First-principles data

We ran r2SCAN meta-GGA on Au<sub>2</sub>ZnSiSe<sub>2</sub>Te<sub>2</sub> (space group No. 5) and found that its transverse elastic wave velocity in the polycrystal is 1.506 km s⁻¹ and its Debye characteristic temperature from elastic data is 168.5 K.
We ran r2SCAN meta-GGA on Sr<sub>3</sub>Fe<sub>2</sub>O<sub>4</sub>Br<sub>2</sub> (space group No. 139) and found that its transverse elastic wave velocity in the polycrystal is 2.487 km s⁻¹ and its Debye characteristic temperature from elastic data is 314.1 K.
We ran HSE06 hybrid DFT on TiIr<sub>2</sub> (space group No. 62) and found that its transverse elastic wave velocity in the polycrystal is 3.056 km s⁻¹ and its Debye characteristic temperature from elastic data is 416.9 K.
We ran GGA-PBEsol on NbRu<sub>2</sub>Al (space group No. 221) and found that its transverse elastic wave velocity in the polycrystal is 3.473 km s⁻¹ and its Debye characteristic temperature from elastic data is 474.8 K.
We ran PET-MAD-S 1.6+D3(BJ) (machine-learned potential) on NaMg<sub>2</sub>InSe<sub>4</sub> (space group No. 39) and found that its transverse elastic wave velocity in the polycrystal is 1.791 km s⁻¹ and its Debye characteristic temperature from elastic data is 198.4 K.
We ran MACE-MPA-0 (machine-learned potential) on tetragonal Mn2WNb (space group P4/mmm) (ordered, space group P4/mmm, 67% unlike pairs) and found that its transverse elastic wave velocity in the polycrystal is 2.667 km s⁻¹ and its Debye characteristic temperature from elastic data is 371.4 K.
We ran r2SCAN meta-GGA on KCaClBr<sub>2</sub> (space group No. 63) and found that its transverse elastic wave velocity in the polycrystal is 2.015 km s⁻¹ and its Debye characteristic temperature from elastic data is 213.4 K.
We ran PET-OMAD-S (machine-learned potential) on ordered W<sub>0.75</sub>Mo<sub>0.25</sub>N (space group No. 43) and found that its transverse elastic wave velocity in the polycrystal is 2.823 km s⁻¹ and its Debye characteristic temperature from elastic data is 438.0 K.